Calculated properties

(100)-oriented Si₀.₅Ge₀.₅ (2×1 reconstruction, starting termination of one H per dimer atom, subsequent HF uptake of 2.4 nm⁻²), recoil ejection of SiH2 from the surface, kick along the outward normal to the group SiH2 as a whole, which has 2 Si-Ge bonds to the surface and whose Si lies 2.95 Å below the highest atom, 1.22 nm² cell at 0 K, one trajectory after a recoil of 5.216 eV by r2SCAN molecular dynamics -> attractive force drawing SiH₂ back to the surface after 10.3 fs 3.01 eV/Å, attractive force drawing SiH₂ back to the surface after 20.8 fs 3.34 eV/Å, attractive force drawing SiH₂ back to the surface after 34.3 fs 2.12 eV/Å, attractive force drawing SiH₂ back to the surface after 55.3 fs 0.64 eV/Å, attractive force drawing SiH₂ back to the surface after 83.8 fs 0.13 eV/Å, attractive force drawing SiH₂ back to the surface after 115.3 fs -0.06 eV/Å